Sr2Lu2AgAuS6 (#38)
functional: r²SCAN+D4
remark: doubtful: it includes the strain energy of another functional's geometry
alloy formation enthalpy from the Cmcm parent compounds SrLuAuS3 and SrLuAgS3: -0.735 meV per atom